Simulation summary

| compound | case | theory | remark | energy of the segregated solute minus that of the solute on a substitutional site in bulk Cu [eV] |
|---|---|---|---|---|
| Te at the fcc Cu Σ5 (210)[001] symmetric tilt GB | solute swapped for a Cu atom 1.7 Å from the plane of the boundary, one per 0.86 nm² of boundary area | r2SCAN | this method missed its lab check | -0.68 |